Computed values

GaLiSeS (No. 24), under biaxial strain of +1.5% in the (001) plane; GW (G0W0@HSE06); calculated band gap: 4.43 eV
In<sub>2</sub>MgGeN<sub>4</sub> (No. 121); r²SCAN+rVV10+SOC; calculated band gap: 1.24 eV
ZnHgMg<sub>2</sub>Te<sub>4</sub> (No. 25), under biaxial strain of +0.8% in the (100) plane; DFT (LDA); calculated band gap: 0.92 eV
Li<sub>2</sub>AuHf (No. 216); LDA (VWN); calculated band gap: 0.00 eV
ordered Sn<sub>0.5</sub>Ge<sub>2.5</sub>C (No. 160); GFN1-xTB (tight binding); calculated band gap: 0.00 eV
AlGaInSb<sub>3</sub> (No. 9); DFT-HSE06; calculated band gap: 1.05 eV
Al<sub>2</sub>GaScN<sub>4</sub> (No. 65), +1.5% [100] uniaxial strain, lateral dimensions fixed; optB88-vdW; calculated band gap: 2.13 eV
wurtzite cadmium(II) selenide; TASK; calculated band gap: 2.04 eV; vs experiment: band gap = 1.7 eV (300 K)
AuK<sub>5</sub>I<sub>4</sub> (No. 12); GW (G0W0@HSE06); calculated band gap: 5.74 eV
Pt<sub>2</sub>NbMg (No. 65); DFT-HSE06; calculated band gap: 0.00 eV
Ag5Sn (P-62m), +2% biaxial strain in the (0001) plane, other dimensions held; r²SCAN+D3(BJ); calculated band gap: 0.00 eV
GaKTe<sub>2</sub> (No. 140); HISS; calculated band gap: 1.73 eV
Au<sub>3</sub>YB<sub>2</sub> (No. 191); AM05; calculated band gap: 0.00 eV
Ge₆SSeTe₄ (P3m1); DFT-HSE06; calculated band gap: 0.79 eV
ordered Ba<sub>0.8</sub>Sr<sub>0.2</sub>Te (No. 166); r²SCAN+D3(BJ); calculated band gap: 1.96 eV
TaTi2 (Cmmm); WC; calculated band gap: 0.00 eV
AgCuW<sub>10</sub> (No. 71); OFR2; calculated band gap: 0.00 eV
AlCdSbSe (No. 160), under biaxial strain of -1% in the (0001) plane; DFT-HSE06; calculated band gap: 1.21 eV
Ga<sub>2</sub>Co<sub>2</sub>ZrLa (No. 164); DFT-HSE06; calculated band gap: 0.00 eV
InNbTi (No. 107), lattice parameters set to HfNbIn values; rev-vdW-DF2; calculated band gap: 0.00 eV
HgNaSbTe<sub>4</sub> (No. 82); DFT (LDA); calculated band gap: 0.00 eV
Ca<sub>4</sub>PCl<sub>5</sub> (No. 12), ε_[100] = -2%, uniaxial; DFT-HSE06; calculated band gap: 2.85 eV
Pt<sub>6</sub>TiZn (No. 123); DFT-HSE06; calculated band gap: 0.00 eV
CuNi (No. 141), lattice parameters set to AuCu values; BLYP; calculated band gap: 0.00 eV